IrO2(100) with a Ti9Se2(010) overlayer by r²SCAN+rVV10 => interface separation energy 5.20 J/m^2, minimum atom–atom distance between film and substrate 1.85 angstrom, contact potential difference Φ(film) − Φ(substrate) -2.16 eV
LaZn5(0001) with a PtSn2(111) overlayer by r²SCAN+rVV10 => interface separation energy 1.82 J/m^2, minimum atom–atom distance between film and substrate 2.67 angstrom, contact potential difference Φ(film) − Φ(substrate) -0.39 eV
YGa2(0001) with a Ru(0001) overlayer by r²SCAN+rVV10 => interface separation energy 3.71 J/m^2, minimum atom–atom distance between film and substrate 2.46 angstrom, contact potential difference Φ(film) − Φ(substrate) 0.73 eV
F-43m BP(110) on F-43m DyNiSb(110) by r²SCAN+rVV10 => interface separation energy 2.10 J/m^2, minimum atom–atom distance between film and substrate 2.16 angstrom, dipole potential step across the interface 1.80 eV